Ta2Te (P4/nmm) by rev-vdW-DF2 -> N(E) within ~0.2 eV of EF 0.722 states/eV per atom
Ag2CuAl (P3m1), -1.6% uniaxial strain parallel to [11-20] by PBE+D3 -> N(E) within ~0.2 eV of EF 0.202 states/eV per atom
KAlZr2O6 (Fm-3m) by DFT-PBEsol -> N(E) within ~0.2 eV of EF 0.490 states/eV per atom, ΔE relative to Amm2 562.6 meV/atom
molybdenum (Fm-3m) by DFT (LDA) -> N(E) within ~0.2 eV of EF 1.230 states/eV per atom, average vF 5.568 10⁵ m/s
TiSe2, sheet by DFT-r2SCAN -> N(E) within ~0.2 eV of EF 0.176 states/eV per atom, average two-dimensional elastic modulus E2D 66.30 N/m
hexagonal ReB2 (P63/mmc) by DFT-PBE -> N(E) within ~0.2 eV of EF 0.213 states/eV per atom
W2MoGeSi5 (Cm) by PW91 -> N(E) within ~0.2 eV of EF 0.109 states/eV per atom
MnP-type nickel monosilicide (Pnma), at a pressure of 6 GPa by DFT-r2SCAN -> N(E) within ~0.2 eV of EF 0.244 states/eV per atom